Within PET-OMAD-S+D3(BJ) (machine-learned potential), ZrGe2N4 (space group R3m) (remark: without LO-TO splitting) is found to have an ω_max(Γ) of 883 cm-1.